HSE06 ΔSCF gives an O atom (bonded to 2 Si at 1.62 Å with an angle of 132°; 3.2 Å from the defect's centre; 4.8 Å into the amorphous SiO2 from the interface) at interstitial H (charge -1; 3.8 Å into the amorphous SiO2 from the interface) in a stack of SiO2 on Si(001) (model 2) (remark: atoms' shifts narrowly missed their lab check; one small model of the interface) a core-level O 1s binding-energy shift (relative to the same atom without the defect) of -0.51 eV.
PBEsol ΔSCF on r2SCAN+rVV10 geometries gives an O atom (in C4H10AlO4; bonded to C and Al; accepting an H bond from O) of the adsorbed product of the step O-AlMe(OiPr)* + O3 → O-Al(OiPr)(OOOMe)* (earlier: AlMe2(OiPr) monomer binds at O-H and loses Me as CH4) on (101) surface of α-cristobalite SiO2 with a single-silanol density of 4.9 nm⁻² (adsorbate coverage of 0.61 per nm²) (remark: not checked against measurements; the product may have lower forms) a core-level O 1s binding-energy shift (relative to O bonded to C and Al in gaseous AlMe2(OiPr)) of 0.29 eV.
HSE06 ΔSCF on r2SCAN geometries predicts that an O atom (neighbours Zn at 1.93 Å (which has 3 O), Zn at 1.97 Å (4 O), In at 2.11 Å (5 O), Zn at 2.26 Å (4 O); 3.2 Å from the defect) at interstitial H (charge -1; as H on metal; nearest metals Zn at 1.7 Å, Zn at 1.8 Å, In at 3.1 Å, In at 3.4 Å and Zn at 3.7 Å) in amorphous InGaZnO4 of low density (5.24 g/cm³) (remark: not checked against measurements; a learned potential made the glass; the structure isn't a minimum in HSE06; usually not the lowest form at this charge; includes a lasting rearrangement of the glass; without the cell's charged background, about 0.2 eV higher per unit of positive charge) has a core-level O 1s binding-energy shift (relative to its element's mean in the defect-free film) of -0.32 eV.
HSE06 ΔSCF on r2SCAN+rVV10 geometries predicts that an O atom (in C2H3O2; bonded to C, and to 2 Y of the surface) of reacted acetic acid (split into C2H3O2 (on Y) and H (on O)) on bare bixbyite Y2O3(111) (coverage 0.52 per nm²) (remark: not checked against measurements; other products may be lower) has a core-level O 1s binding-energy shift (relative to O bonded to C in gaseous AcOH) of -1.44 eV.
r2SCAN ΔSCF predicts that an O atom (bonded to 1 Ti at 1.97 Å and 3 Hf at 2.10 to 2.82 Å; 3.1 Å from the defect's centre; 2.1 Å into the monoclinic HfO2(010) from the electrode's outer plane) at an N vacancy (in the electrode's outer plane) in a stack of monoclinic HfO2(010) sandwiched between TiN(001) electrodes with an excess of 3.7 O atoms/nm² (remark: atoms' shifts narrowly missed their lab check; one small model of the interface; the shift's zero is unsure by a few tenths of an eV) has a core-level O 1s binding-energy shift (relative to the mean line 3 to 5.5 Å from the metal in the monoclinic HfO2(010) without the defect) of -0.38 eV.
HSE06 ΔSCF on r2SCAN+rVV10 geometries gives an O atom (in a molecule with no bond to the surface; bonded to H and C; donating an H bond to O) of intact adsorbed CF3COOH on amorphous Al2O3 with 7.2 OH per nm² (coverage 0.90 per nm²) (remark: not checked against measurements; one small patch, and a learned potential made the glass; the surface is metastable, as it has a lower form; at best metastable, as a reacted form is lower) a core-level O 1s binding-energy shift (relative to O bonded to H and C in gaseous CF3COOH) of -2.87 eV.
PBEsol ΔSCF on r2SCAN geometries predicts that a nearest-neighbor O_i–F_i pair in c-Si (charge +1, atom: O with 2 Si at 1.61 to 1.66 Å, part of the defect) (remark: such values missed their lab check; one k-point can split like atoms by about 0.3 eV) has a core-level O 1s binding-energy shift (relative to interstitial O at charge 0) of 0.76 eV.
HSE06 ΔSCF gives an O atom (bonded to 1 Si at 1.63 Å and 1 Hf at 1.97 Å with an angle of 137°; bonded to the added Hf; 2.4 Å into the amorphous SiO2 from the interface) at interstitial Hf (charge +2; 1.0 Å into the amorphous SiO2 from the interface) in a stack of layer of (001)-oriented m-HfO2 with an amorphous SiO2 underlayer (remark: atoms' shifts narrowly missed their lab check; one small model of the interface; includes a wider rearrangement of the stack; atoms move off their sites; includes this model's interface dipole) a core-level O 1s binding-energy shift (relative to the mean line inside the monoclinic HfO2 without the defect) of 1.04 eV.
HSE06 ΔSCF on r2SCAN geometries gives an O atom (neighbours Zn at 1.90 Å (which has 4 O), Zn at 1.99 Å (4 O), In at 2.16 Å (6 O); 3.13 Å from the defect) at interstitial H (charge -1; as H on metal; nearest metals Zn at 1.7 Å, In at 1.9 Å, Zn at 2.5 Å, In at 2.9 Å and Zn at 3.2 Å) in amorphous In-Ga-Zn oxide (In:Ga:Zn = 1:1:4) (remark: not checked against measurements; a learned potential made the glass; usually not the lowest form at this charge; without the cell's charged background, about 0.2 eV higher per unit of positive charge) a core-level O 1s binding-energy shift (relative to its element's mean in the defect-free film) of -1.02 eV.
PBEsol ΔSCF on r2SCAN geometries gives an O atom (bonded to 2 Si at 1.59 to 1.62 Å with an angle of 161°; 5.0 Å into the amorphous SiO2 from the electrode's outer plane) in a stack of Ru(0001)/a-SiO2/Ru(0001) (+1.1 O/nm²) (remark: atoms' shifts narrowly missed their lab check; one small model of the interface; the shift's zero is unsure by a few tenths of an eV) a core-level O 1s binding-energy shift (relative to the mean line 3 to 5.5 Å from the metal in the amorphous SiO2) of 0.62 eV, an initial-state part of the O 1s shift (relative to the mean line 3 to 5.5 Å from the metal in the amorphous SiO2) of 0.06 eV and a final-state (screening) part of the O 1s shift (relative to the mean line 3 to 5.5 Å from the metal in the amorphous SiO2) of 0.56 eV.
HSE06 ΔSCF gives an O atom (bonded to 3 Si at 1.72 to 1.81 Å; 4.6 Å from the defect's centre; 3.0 Å into the amorphous SiO2 from the interface at the Ga face (0001) of GaN) at an O vacancy (charge +2; 1.2 Å into the amorphous SiO2 from the interface at the Ga face (0001) of GaN) in a stack of SiO2 on the polar faces of GaN (remark: atoms' shifts narrowly missed their lab check; one small model of the interface; atoms move off their sites) a core-level O 1s binding-energy shift (relative to the mean line inside the amorphous SiO2 without the defect) of 2.63 eV.
PBEsol ΔSCF on HSE06 geometries predicts that an O atom (bonded to 3 Al at 1.78 to 1.86 Å; 5.3 Å from the defect's centre; 3.4 Å into the amorphous Al2O3 from the interface at the Ga face (0001) of Al0.25Ga0.75N) at an O vacancy (charge 0; 4.8 Å into the amorphous Al2O3 from the interface at the Ga face (0001) of Al0.25Ga0.75N) in a stack of Al2O3 on Al0.25Ga0.75N(0001) (remark: atoms' shifts narrowly missed their lab check; one small model of the interface; the glass has partly ordered; atoms move off their sites) has a core-level O 1s binding-energy shift (relative to the mean line inside the amorphous Al2O3 without the defect) of -0.14 eV, an initial-state part of the O 1s shift (relative to the mean line inside the amorphous Al2O3 without the defect) of -0.15 eV and a final-state (screening) part of the O 1s shift (relative to the mean line inside the amorphous Al2O3 without the defect) of 0.01 eV.
PBEsol ΔSCF on r2SCAN geometries gives a nearest-neighbor Sn_Hf–Sn_Hf pair in monoclinic HfO2 (P2_1/c, no. 14) (charge 0, atom: O with 2 Sn at 2.04 to 2.11 Å and 1 Hf at 2.07 Å, 2.0 Å from the defect) (remark: such values missed their lab check) a core-level O 1s binding-energy shift (relative to the same site in the perfect crystal) of 0.04 eV and a core-level O 1s binding-energy shift (relative to the mean over O's sites in the perfect crystal) of -0.19 eV.
HSE06 ΔSCF gives an O atom (bonded to 2 Al at 1.69 to 1.72 Å with an angle of 130°; 0.9 Å into the amorphous Al2O3 from the interface) in a stack of Al2O3-covered Ge(001) (remark: atoms' shifts narrowly missed their lab check; one small model of the interface) a core-level O 1s binding-energy shift (relative to the mean line inside the amorphous Al2O3) of -1.79 eV.
HSE06 ΔSCF on r2SCAN geometries predicts that an O atom (neighbours Ga at 1.88 Å (which has 4 O), Zn at 1.98 Å (4 O), Zn at 2.10 Å (4 O), In at 2.25 Å (5 O)) in amorphous In-Ga-Zn oxide (In:Ga:Zn = 1:3:6) (defect-free, quenched sample 2) (remark: not checked against measurements; a learned potential made the glass) has a core-level O 1s binding-energy shift (relative to its element's mean in the defect-free film) of 0.49 eV.
r2SCAN ΔSCF gives an O atom (neighbours Zn at 2.07 Å (which has 4 O), In at 2.15 Å (5 O), In at 2.26 Å (5 O), In at 2.35 Å (6 O)) in amorphous phase of In-Ga-Zn-O with 2:1:1 cation stoichiometry (non-defective cell, melt-quench realization 5) (remark: not checked against measurements; a learned potential made the glass) a core-level O 1s binding-energy shift (relative to its element's mean in the defect-free film) of -0.08 eV.